{"compound": "Bi4CoRh3Te4", "space_group": "R3", "method": "HSE06", "calculated minimum direct energy gap [eV]": 0.59}
{"compound": "B3H2N3", "space_group": "Pmmn", "method": "HSE06", "calculated minimum direct energy gap [eV]": 5.61}
{"compound": "ordered LaZr0.5Ti0.5O2N", "space_group": "P21", "method": "r2SCAN", "calculated minimum direct energy gap [eV]": 2.15}
{"compound": "NaCl-type radium oxide", "method": "HSE06", "calculated minimum direct energy gap [eV]": 3.12}